Computed values

Q: What does PET-OMAD-S (machine-learned potential) give for Pt₂GeSi (space group Pmc2₁)?
A: The bulk modulus is 173 GPa.

Q: What does DFT (LDA) give for a zinc atom occupying an indium lattice site (Zn_In) (site 2 of 4) in In₄Ga₃AlN₈ (space group P3m1) (1-in-12 replacement) (remark: doubtful: it includes the strain energy of another functional's geometry)?
A: The substitution energy is 0.71 eV.

Task: estimate the DFT-PBE result for a (010) film of LaPt2GeSi (about 11 Å thick ({100} on the underlying tetragonal axes), with Lu for the outermost La).
Answer: work function 4.40 eV

Q: What does DFT-PBEsol give for Fe6GaBi (space group P-6m2)?
A: The lattice constant a is 5.314 Å and the lattice constant c is 4.233 Å.

Task: estimate the AM05 result for a neutral vacancy on the copper sublattice (V_Cu) in Pt₃CuAl₄ (space group R3) (supercell size: 32 atoms, reference: pure elements) (remark: doubtful: it includes the strain energy of another functional's geometry).
Answer: formation energy 0.52 eV

Task: estimate the HSE06@PBE result for a germanium atom occupying an indium lattice site (Ge_In) in a sheet of BiInS₃ (1-in-7 replacement) (remark: doubtful).
Answer: electron affinity 5.18 eV

Q: What does DFT-r2SCAN give for AlTaO₄ (space group P2/c)?
A: The calculated widest gap near the Fermi level is 4.239 eV and the calculated gap between filled and empty levels is 4.239 eV.

Task: estimate the DFT-PBE result for rutile MgF2 (space group P42/mnm).
Answer: lattice constant a 4.684 Å and lattice constant c 3.084 Å
When it is measured, a = 4.621 Å (tetragonal).